DFT results

According to rev-vdW-DF2, an ordered monolayer of the carboxylic acid C11H5F17O2 (R-COOH → RCOO* + H*, R = 1H,1H,2H,2H-perfluorodecyl, H* on a surface anion) on anatase-type TiO2 with a clean exposed (101) plane (3.45 molecules per nm², 2 per cell) (remark: this kind of calculation missed its lab check) has a monolayer thickness (from the uncoated surface's top atom to the molecules', not counting H) of 14.2 Å.

At the rev-vdW-DF2 level, an ordered monolayer of the amine C12H27N (R-NH2 → RNH2*, R = dodecyl) on (0001) face of bare ruthenium (4.54 molecules per nm², 2 per cell) (remark: this kind of calculation missed its lab check) shows a monolayer thickness (from the uncoated surface's top atom to the molecules', not counting H) of 14.1 Å.

According to rev-vdW-DF2, an ordered monolayer of the silanetriol C11H26O3Si (O-H* + R-Si(OH)3 → O-Si(OH)2R* + H2O, R = undecyl) on (101) face of α-cristobalite (SiO2) bearing 4.9 single silanol groups per square nanometre (2.45 molecules per nm², 1 per cell) (remark: this kind of calculation missed its lab check; the silanes aren't cross-linked) has a monolayer thickness (from the uncoated surface's top atom to the molecules', not counting H) of 7.5 Å.

According to rev-vdW-DF2, an ordered monolayer of the phosphonic acid C12H27O3P (R-PO(OH)2 → RPO3H* + ½ H2, R = dodecyl) on bare Cu(100) (3.94 molecules per nm², 1 per cell) (remark: this kind of calculation missed its lab check) has a monolayer thickness (from the uncoated surface's top atom to the molecules', not counting H) of 13.4 Å.